We ran PBE0-D3(BJ) on r2SCAN+rVV10 geometries on the reaction Al-O + H2O → Al-OH + H-O of one molecule with one Al-O bond in MgAl$_{2}$O$_{4}$ with an amorphous structure (attack on the Al of an AlO4 unit at one 1.83 Å bond chosen for a low saddle point, leaving O shared by 3 Al at 112° and 131° to that bond) (remark: barely checked against measurements; a learned potential made the glass; other bonds change too; probably about 0.2 eV too low, to judge by coupled cluster on molecules; the search is unsure in glasses with a metal) and found that its activation barrier (from the molecule's lowest state beside the bond) is 0.08 eV.

We ran optB86b-vdW on r2SCAN geometries on vacancy-mediated migration of Cu in RuTi [Pm$\bar{3}$m] (Ru sublattice, paired with V_Ru, rich limits at the elemental references or the onset of spontaneous vacancy formation, other compounds not considered) (remark: the same calculation in r2SCAN missed its lab check; an upper bound; diffusion in real samples may be far faster) and found that its activation energy of diffusion with equilibrium vacancies (Ru-rich) is 6.50 eV and its activation energy of diffusion with equilibrium vacancies (Ti-rich) is 4.97 eV.

When the gas-phase reaction HfCpH3 → HfCpH2 + H is calculated with ωB97M(2)//PBE0-D3(BJ) (remark: not checked against measurements), the bond dissociation enthalpy at 298 K is 332.4 kJ/mol.

We ran ωB97M-V//ωB97X-D3(BJ) on gaseous ZnMe(OSiMe3) (name: methyl(trimethylsiloxo)zinc) and found that its change in the cation's energy on relaxing from the neutral's geometry is -0.77 eV.

We ran RPBE on an isolated Rh adatom at an Mg-alloyed A-type step edge on Rh(111) (Mg in alternate edge sites) (remark: the same calculation in r2SCAN+rVV10 missed its lab check on barriers; the adatom is metastable, as it's lower once it enters or rearranges the surface; the added element's arrangement is assumed) and found that its hopping barrier on the upper terrace is 0.168 eV, its hopping barrier along the step's foot is 0.755 eV, its barrier for descending the step by a hop, from its upper edge is 0.993 eV, its Ehrlich-Schwoebel barrier by a hop (descent saddle less terrace saddle) is 0.679 eV, its barrier for descending the step by exchange, from its upper edge is 0.169 eV and its Ehrlich-Schwoebel barrier by exchange (descent saddle less terrace saddle) is -0.144 eV.

When an In atom (bonded to 5 O; 3.24 Å from the defect) at interstitial H (charge +1; as a hydroxyl; nearest metals In at 2.6 Å, In at 2.7 Å, In at 2.8 Å, In at 2.9 Å and In at 3.1 Å) in amorphous In2O3 is calculated with HSE06 on r2SCAN geometries (remark: such values missed their lab check, which had only other elements; a learned potential made the glass), the quadrupole coupling C_Q of ¹¹⁵In is -216 MHz.

When Al-doped anatase TiO$_{2}$ with 2 Al substituting for Ti and 1 oxygen vacancy per 8 formula units (lowest arrangement found, (001) film at 0% biaxial strain, space group P-1) is calculated with r2SCAN+rVV10 (remark: not checked against measurements; the anatase cell is partly reconstructed), the effective coordination number of Ti is 5.4, the largest displacement of Ti from its ideal site is 0.50 Å and the largest displacement of O from its ideal site is 1.28 Å.

When the aqueous cleavage of the Si-O bond of SiF3-OGe(OH)3 (a cluster model of SiGe's oxide) by water (helped by H3PO4) (with 3 extra explicit water molecules and 1 M etchant, via an associative route) is calculated with ωB97M-V/SMD//B3LYP-D4 (remark: this method missed its lab check), the gas-phase electronic part of the Gibbs energy barrier at 25 °C is -41.7 kJ/mol, the continuum solvation part of the Gibbs energy barrier at 25 °C is 5.2 kJ/mol, the zero-point part of the Gibbs energy barrier at 25 °C is 11.7 kJ/mol, the thermal enthalpy part of the Gibbs energy barrier at 25 °C is -5.4 kJ/mol and the entropic (-TΔS) part of the Gibbs energy barrier at 25 °C is 71.5 kJ/mol.

When surface decomposition of CHCHNH* to CHCHN* + H* on the Si termination of NiSi$_{2}$(111) is calculated with r2SCAN+rVV10//rev-vdW-DF2 (remark: not checked against measurements), the reaction energy (each species adsorbed separately) is 0.58 eV.

When the aqueous cleavage of the Si-N bond of Si(OSi(OH)3)(OH)2-NHSiH3 (a cluster model of nitride with silica on it) by HF2⁻ (with 3 extra explicit water molecules and 1 M etchant, via an associative route) is calculated with ωB97M-V/SMD//B3LYP-D4 (remark: this method missed its lab check), the Gibbs energy of the reactant complex relative to the separated reactants (25 °C) is 11.1 kJ/mol, the Gibbs energy of the first transition state relative to the separated reactants (Si-F forms, 25 °C) is 35.0 kJ/mol, the Gibbs energy of the first intermediate relative to the separated reactants (adduct, 25 °C) is 14.1 kJ/mol, the Gibbs energy of the second transition state relative to the separated reactants (2 H transfers, 25 °C) is 39.5 kJ/mol, the Gibbs energy of the second intermediate relative to the separated reactants (adduct, 25 °C) is -18.5 kJ/mol and the Gibbs energy of the third transition state relative to the separated reactants (Si-N breaks, 25 °C) is -7.3 kJ/mol.

When the Fe interstitial in h-BN [P6$_{3}$/mmc] is calculated with r2SCAN+rVV10 with HSE06 band edges (remark: a lower state may be missing), the highest stable charge is 2 e.

When the surface dissociation step SiH$_{2}$Cl* + * → SiH$_{2}$* + Cl* on Ni/Si-terminated NiSi(111) is calculated with RPBE//rev-vdW-DF2 (remark: not checked against measurements), the reaction energy (each species adsorbed separately) is -0.47 eV.

When the Si vacancy in CaSi [Cmcm] is calculated with PBEsol + defect scattering theory (remark: not checked against measurements), the residual resistivity in the dilute limit (averaged over directions) is 43.6 μΩ cm per at.%.

We ran r2SCAN with HSE06 band edges on interstitial C in HfZrO4 [Cmmm] (in the growth that favours it most, with chemical potentials relative to the elements of 0 eV for C) (remark: a lower state may be missing; not checked against measurements) and found that its formation energy with Fermi level at valence band top (charge +4) is -6.86 eV, its formation energy with Fermi level at valence band top (charge +3) is -3.19 eV, its formation energy with Fermi level at valence band top (charge +2) is -0.60 eV, its formation energy with Fermi level at valence band top (charge +1) is 2.84 eV, its formation energy with Fermi level at valence band top (charge 0) is 5.69 eV and its formation energy with Fermi level at valence band top (charge -1) is 8.96 eV.

When the etch step (*Si)2(*SiH)SiH + MeOH(g) → (*Si)2(*SiH)Si(OCH3) + H2(g) (MeOH replacing H) on Si(100)-(2×1):H with one H on each dimer atom (1.18 nm² surface cell) is calculated with ωB97M-V//r2SCAN+rVV10 with a CCSD(T) cluster correction (remark: not checked against measurements), the adsorption energy before reaction (negative if bound) is -0.33 eV, the reaction energy (from the separated reactants to the separated products) is -0.74 eV, the reaction energy (from the separated reactants to the adsorbed products, before desorption) is -0.81 eV and the desorption energy of the gaseous product is 0.07 eV.

We ran transition-state theory on rev-vdW-DF2//r2SCAN+rVV10 on the reaction O-H* + Ru(tmm)(CO)3 → O-Ru(CO)3(tmm·H)* (Ru(tmm)(CO)3 = tricarbonyl(trimethylenemethane)ruthenium) at a full inhibitor layer of butylphosphonic acid (bound by BuPO3H2 + OH* → PC4H10O3* + H2O; 1.4 per nm²) on amorphous WO3 with 4.1 OH per nm² (a model of tungsten's native oxide) (1.46 nm² cell, gas at 10 Pa) (remark: not checked against measurements; one patch of a glass that a learned potential made; the product can fall back, so it assumes a further step that takes 1 s; with estimated vibrations) and found that its log10 of the net rate per site in s⁻¹, ignoring competing reactions (150 °C) is -6.9, its log10 of the net rate per site in s⁻¹, ignoring competing reactions (250 °C) is -8.2 and its log10 of the net rate per site in s⁻¹, ignoring competing reactions (350 °C) is -9.1.

When the initial uptake of Si2Cl6 with no inhibitor on Si(100)-(2×1), with one H on each dimer atom versus methylated amorphous SiO2 (a model of SiOCH), with 2.8 Si-CH3 and 1.4 OH per nm² (precursor supplied at 10 Pa) is calculated with transition-state theory on ωB97M-V//r2SCAN+rVV10 (no better than guessing on published processes) (remark: r2SCAN+rVV10 missed its lab check on sticking probabilities; first steps on ideal surfaces, not a film's selectivity; one patch of a glass that a learned potential made; the limits are for a further step that takes 1 s or no time; the slab may have a lower form; this approach missed its lab check on selectivity), the lower limit of log10 of the uptake rate on H-terminated Si over that on SiOCH (250 °C) is -9.9, the lower limit of log10 of the uptake rate on H-terminated Si over that on SiOCH (400 °C) is -7.4, the lower limit of log10 of the uptake rate on H-terminated Si over that on SiOCH (550 °C) is -5.8, the upper limit of log10 of the uptake rate on H-terminated Si over that on SiOCH (250 °C) is -6.5, the upper limit of log10 of the uptake rate on H-terminated Si over that on SiOCH (400 °C) is -4.8 and the upper limit of log10 of the uptake rate on H-terminated Si over that on SiOCH (550 °C) is -3.7.

We ran harmonic transition-state theory on r2SCAN+rVV10//rev-vdW-DF2 on the reaction TiI4* + SiCl3* → TiI3* + SiCl3I* on Si-terminated TiSi(210) (axes b < c < a) (remark: the same calculation in rev-vdW-DF2 missed its lab check on barriers; close to its periodic image, so may depend on the cell's size; a lower path, on which other bonds change too, may exist; a much lower path may exist) and found that its log10 of the forward rate constant in s⁻¹ (200 °C, per site at unit coverages) is -12.8, its log10 of the forward rate constant in s⁻¹ (300 °C, per site at unit coverages) is -8.3, its log10 of the forward rate constant in s⁻¹ (400 °C, per site at unit coverages) is -5.1 and its log10 of the backward rate constant in s⁻¹ (300 °C, per site at unit coverages) is 3.3.

We ran LDA on an SnS-type monolayer of GeSe (at +2% biaxial strain, in a form with the polar displacement turned along the zigzag axis, on the polar form's lattice) (remark: not checked against measurements) and found that its energy relative to the polar form is 31.99 meV per 4-atom cell.

When the gas-phase reaction Cu(hfac)2 → Cu(hfac)(CF3) + CF3C(O)CHCO (hfac: hexafluoroacetylacetonate) is calculated with RPBE//PBE0-D3(BJ) (remark: not checked against measurements), the reaction enthalpy at 298 K is 148.8 kJ/mol.

When YPdPb [P-62m] (r2SCAN structure) is calculated with PBEsol, the product ρλ of resistivity and mean free path (constant mean free path, along a) is 52.8 ×10⁻¹⁶ Ω m², the product ρλ of resistivity and mean free path (constant mean free path, along c) is 13.2 ×10⁻¹⁶ Ω m² and the product ρλ of resistivity and mean free path (constant mean free path, from the conductivity's mean over directions) is 26.4 ×10⁻¹⁶ Ω m².

We ran optB88-vdW//r2SCAN+rVV10 on the reaction O-H* + Ru(EtCp)2 → O-Ru(EtCp)* + EtCpH (Ru(EtCp)2 = bis(ethylcyclopentadienyl)ruthenium) on amorphous HfO$_{2}$ with 6.7 OH per 100 Å² of surface (1.19 nm² supercell) (remark: r2SCAN+rVV10 missed its lab check on barriers; crowded by its periodic images; one patch of a glass that a learned potential made) and found that its activation barrier (from the adsorbed state) is 1.95 eV.

We ran DD-PBE0 on HSE06 geometries on interstitial Ni in wurtzite GaN [P63mc] (charge +2, spin 1, about C3v symmetry, nucleus: Ni with 6 N at 2.08 to 2.33 Å and 6 Ga at 2.29 to 2.63 Å, part of the defect and with the most spin) (remark: not checked against measurements) and found that its quadrupole coupling eQVzz/h of ⁶¹Ni is -1.90 MHz.

When a C atom (bonded to 5 Ta at 2.16 to 2.31 Å; in the electrode's outer plane) in a stack of monoclinic HfO$_{2}$(001) sandwiched between TaC(001) electrodes is calculated with PBEsol ΔSCF on r2SCAN geometries (remark: atoms' shifts narrowly missed their lab check; one small model of the interface), the core-level C 1s binding energy (from the Fermi level, calibrated to one measured line) is 282.73 eV, the core-level C 1s binding-energy shift (relative to the mean line inside the electrode) is -0.61 eV, the initial-state part of the C 1s shift (relative to the mean line inside the electrode) is -0.51 eV and the final-state (screening) part of the C 1s shift (relative to the mean line inside the electrode) is -0.10 eV.